Simulation summary

Within HSE06 on r2SCAN geometries, an O atom (neighbours Zn at 1.96 Å (which has 4 O), Zn at 2.06 Å (4 O), In at 2.10 Å (6 O), In at 2.21 Å (7 O); H at 2.28 Å; 2.28 Å from the defect) at interstitial H (charge 0; as H on metal; nearest metals Zn at 1.7 Å, Zn at 2.0 Å, In at 2.9 Å, In at 3.0 Å and In at 3.2 Å) in amorphous In-Ga-Zn-O (In:Ga:Zn = 3:1:1) (remark: a learned potential made the glass; the structure isn't a minimum in HSE06; this form is never the stable one in HSE06) is found to have a contact hyperfine parameter for O-17 of -27.9 MHz, a ¹⁷O hyperfine principal value (smallest in magnitude) of -14.2 MHz, a ¹⁷O hyperfine tensor eigenvalue of second-largest magnitude of -14.3 MHz and a ¹⁷O HFC tensor principal value of greatest magnitude of -55.2 MHz.

Within LAK on r2SCAN geometries, an O atom (neighbours Ga at 1.85 Å (which has 4 O), Zn at 1.94 Å (4 O), Zn at 2.04 Å (4 O), In at 2.39 Å (4 O); 2.77 Å from the defect) at an O vacancy (charge +1; the missing O was bonded to 2 In, 1 Ga and 1 Zn; nearest metals Zn at 1.6 Å, In at 1.9 Å, In at 2.4 Å, Ga at 2.6 Å and Ga at 3.7 Å) in amorphous In-Ga-Zn-O (In:Ga:Zn = 2:3:1) (remark: not checked against measurements; a learned potential made the glass; it may ionize in a larger cell; this form is never the stable one in HSE06) is found to have a contact hyperfine parameter for O-17 of -106 MHz, a ¹⁷O hyperfine principal value (smallest in magnitude) of -96.0 MHz, a ¹⁷O hyperfine tensor eigenvalue of second-largest magnitude of -96.0 MHz and a ¹⁷O HFC tensor principal value of greatest magnitude of -125 MHz.